First-principles data

Compound & Case & Theory & Remark & b(⁶¹Ni) (A∥ = a_iso + 2b) [MHz] \\
\hline
antiferrodistortive SrTiO₃ & Ni-on-Ti substitution, charge -1, spin 1/2, about C1 symmetry, nucleus: Ni with 6 O at 1.90 to 2.06 Å, part of the defect and with the most spin & HSE06 & transition-metal guests' couplings missed their lab check; some of the distortion may be the host's own; the orbital term is left out, and may be large & -72.1 \\